First-principles data

- rhombohedral ZrTi2Se6 (R-3), +4.5% biaxial strain parallel to (0001): optB88-vdW density of electronic states g(E) within roughly 0.2 eV on either side of the Fermi level 0.374 states/eV per atom, ΔE vs. the undeformed cell 33.59 meV per atom, direction-averaged in-plane stress σip (positive for tension) 4.825 GPa
- monoclinic Li2YScI8 (C2/m): LAK (remark: doubtful: it includes the strain energy of another functional's geometry) ΔEf -1.61 eV per atom
- VMo (P4/nmm), 4 + 4 superlattice: HISS density of electronic states g(E) within roughly 0.4 eV on either side of the Fermi level 0.620 states/eV per atom
- orthorhombic Mo5RuRhAl (Pmm2): DFT-r2SCAN computed bandgap 0.00 eV
- orthorhombic CoCuAl2 (Pmc21): optPBE-vdW computed bandgap 0.00 eV
- tetragonal SrAgSCl (P4/nmm): DFT (LDA) (remark: doubtful) relative permittivity εr (electronic contribution, averaged over directions) 6.054, orientationally averaged refractive index in the long-wavelength limit 2.461
- monoclinic Cs2CaCd2Se4 (C2/m): DFT-r2SCAN minimum optical phonon frequency ω_min at the Γ point (imaginary modes negative) 41.49 cm⁻¹, relative permittivity εr (electronic contribution, averaged over directions) 4.685, orientationally averaged refractive index in the long-wavelength limit 2.164
- tetragonal TiAuIn2 (P4/mmm), uniaxial [001] strain of -3.6%, laterally clamped: DFT-HSE06 computed bandgap 0.00 eV